In-site B (B$_{\mathrm{In}}$) in ZnInGaO$_{4}$ (R3m, #160) was studied in DFT (r2SCAN), where its d$_{min}$(B–O), q = +2 equals 1.49 Å, its B displacement from the ideal lattice site, charge state +2 equals 0.71 Å, its d$_{min}$(B–O), q = 0 equals 1.42 Å and its B displacement from the ideal lattice site, charge state 0 equals 0.99 Å. Al$_{0.75}$Sc$_{0.25}$N (wurtzite), In content 4.17% of cation sites (cell and ions relaxed to zero stress, single Al$_{34}$Sc$_{12}$In$_{2}$N$_{48}$ SQS cell) was studied in DFT (r2SCAN) (remark: the same calculation in r2SCAN+rVV10 missed its lab check), where its kt² equals 13.3 %. the gas-phase reaction RhCp(CO)(NMe3) → RhCp(CO) + NMe3 was studied in PBE0-D3(BJ) (remark: not checked against measurements; a ground state's spin is unsure), where its bond dissociation enthalpy at 298 K equals 136.5 kJ/mol and its reaction entropy ΔS$_{r}$ (298 K, 1 bar) equals 180 J/(mol K). the reaction CH3NH* → CH2NH* + H* on Si/Ti-terminated C54-TiSi2(131) (axes a < b < c) was studied in harmonic transition-state theory on r²SCAN+rVV10//rev-vdW-DF2 (remark: the same calculation in rev-vdW-DF2 missed its lab check on barriers; the barrier may be too low, as DFT didn't follow the whole path), where its log10 k$_{f}$(200 °C) in s⁻¹ equals 1.9, its log10 k$_{f}$(300 °C) in s⁻¹ equals 3.8, its log10 k$_{f}$(400 °C) in s⁻¹ equals 5.1 and its log10 k$_{b}$ (s⁻¹ per site, unit coverages) at 300 °C equals 5.0. Within r²SCAN+rVV10, Al$_{0.67}$Sc$_{0.33}$N (wurtzite), Ga content 16.7% of cation sites ((0001) growth plane, +1% biaxial strain, one quasi-random Al$_{24}$Sc$_{16}$Ga$_{8}$N$_{48}$ simulation cell, free of domain walls) (remark: not checked against measurements) is found to have a stiffness tensor element c$_{11}$ of 298 GPa, a stiffness tensor element c$_{12}$ of 144 GPa, a stiffness tensor element c$_{13}$ of 129 GPa, a stiffness tensor element c$_{33}$ of 193 GPa and a stiffness tensor element c$_{44}$ of 103 GPa. the reactant complex of the gas-phase reaction HfCl4 + SiH(OSiH3)3 → Hf(Si(OSiH3)3)Cl3 + HCl (singlet; second reactant: a molecular model of a hydride; surface modeled: silica) was studied in ωB97X-D3(BJ), where its Hf-Cl internuclear distance for the bond broken in going from reactants to products equals 2.40 Å, its Mayer bond order for the hafnium–chlorine bond that undergoes cleavage in the reaction equals 1.03, its H-Si internuclear distance for the bond broken in going from reactants to products equals 1.46 Å, its Mayer bond order for the hydrogen–silicon bond that undergoes cleavage in the reaction equals 1.01, its Hf–Si distance (bond formed in the reaction) equals 3.06 Å and its Mayer bond order (MBO) of the Hf–Si bond created during the reaction equals 0.04. Within harmonic transition-state theory on rev-vdW-DF2, the reaction cyclo[CH(SiCl3)CHCHCHCH]* → cyclo[CH(SiCl2)CHCHCHCH]* + Cl* on Co/Si-terminated CoSi(100) (remark: this method missed its lab check on barriers; DFT didn't follow the whole path) is found to have a log10 k$_{f}$(200 °C) in s⁻¹ of 4.9, a log10 k$_{f}$(300 °C) in s⁻¹ of 6.2, a log10 k$_{f}$(400 °C) in s⁻¹ of 7.0, a log10 k$_{b}$ (s⁻¹ per site, unit coverages) at 300 °C of -3.7 and a log10 of the reactive uptake coefficient per gas-surface collision at T = 300 °C of 0.0. Within r²SCAN+rVV10, a short-circuited Mo(110)/Hf$_{0.5}$Zr$_{0.5}$O$_{2}$(001)/Mo(110) capacitor with a polar Pca2_1 film (8 cation planes thick, ordered alloy, bcc Mo strained to fit the film, abrupt single-domain model, polarization counted from cubic fluorite, polarized from bottom to top, with one O vacancy between cation planes 5 and 6 from the bottom, on a site that is threefold in the bulk, one per 79 Å², neutral cell) (remark: not checked against measurements; the defect is spread over several sites) is found to have a defect formation energy of the vacancy (chemical potential from O$_{2}$ at 0 K, no correction applied) of 6.64 eV, a defect-to-bottom-electrode electron transfer (Bader, electrode atoms only) of 0.22 and a number of electrons accepted from the defect by the atoms of the top electrode itself, from Bader charge analysis of 0.19.